First-principles data

TaSiCSn (Pmm2), at 2.5 GPa by GGA-PBE -> mean density of states in a window of roughly ±0.2 eV centred on E_F 0.562 states/eV per atom, average Fermi velocity 3.688 10⁵ m/s
Al1 Ga2 N1 Sb2 (I-4m2, No. 119) by LDA -> mean density of states in a window of roughly ±0.2 eV centred on E_F 0.341 states/eV per atom
Co1 Ge1 Ni1 Si1 (Pmm2, No. 25) by MS2 -> mean density of states in a window of roughly ±0.2 eV centred on E_F 0.498 states/eV per atom, average Fermi velocity 3.499 10⁵ m/s
Mn (Fm-3m, No. 225) by AM05 (remark: doubtful) -> mean density of states in a window of roughly ±0.2 eV centred on E_F 1.438 states/eV per atom, average Fermi velocity 4.135 10⁵ m/s
Co1 Ni2 Pt1 (Pmmm, No. 47) by LDA -> mean density of states in a window of roughly ±0.2 eV centred on E_F 1.255 states/eV per atom, average Fermi velocity 2.555 10⁵ m/s, spin polarization near the Fermi level -62.18 %, maximum atom-resolved spin moment 1.733 μB
Au (Fm-3m, No. 225) by LAK -> mean density of states in a window of roughly ±0.2 eV centred on E_F 0.277 states/eV per atom, average Fermi velocity 14.40 10⁵ m/s, polycrystalline shear modulus in the Voigt-Reuss-Hill approximation 11.74 GPa, Young's modulus (Voigt–Reuss–Hill average) 33.90 GPa, elastic modulus C11 110.0 GPa, elastic modulus C12 95.22 GPa [experimental value: shear modulus = 27 GPa (fcc), Young's modulus = 78 GPa (293 K), C11 = 186 GPa (single crystal, 298 K, adiabatic), C12 = 157 GPa (fcc)]
Mn2PtPd5 (P4/mmm) by LDA (VWN) -> mean density of states in a window of roughly ±0.2 eV centred on E_F 1.145 states/eV per atom, spin polarization near the Fermi level 18.44 %, maximum atom-resolved spin moment 3.772 μB
Ge2 O6 Zr1 (Immm, No. 71), on the lattice of Hf2ZrO6 by GGA-PBE (remark: doubtful) -> mean density of states in a window of roughly ±0.2 eV centred on E_F 0.041 states/eV per atom
TiSe (P63/mmc) by GGA-PBE -> mean density of states in a window of roughly ±0.2 eV centred on E_F 0.584 states/eV per atom, average Fermi velocity 2.666 10⁵ m/s
Si4CGe3 (Amm2), +1.5% uniaxial strain along [100] by GGA-PBE -> mean density of states in a window of roughly ±0.2 eV centred on E_F 0.123 states/eV per atom
Ta2WMo3 (Amm2), +6.75% shear strain between [001] and [100] by r²SCAN -> mean density of states in a window of roughly ±0.2 eV centred on E_F 0.491 states/eV per atom, strain energy per atom 27.38 meV atom⁻¹, shear stress 7.745 GPa
Ga2 Ge2 Te5 (P-3m1, No. 164) by LDA (remark: doubtful) -> mean density of states in a window of roughly ±0.2 eV centred on E_F 0.383 states/eV per atom